compound & space group & system & method & orientationally averaged refractive index in the long-wavelength limit \\
\hline
tetragonal GeSiC$_2$ & P-4m2, #115 & at p = 8 GPa & GGA-PBEsol & 2.726 \\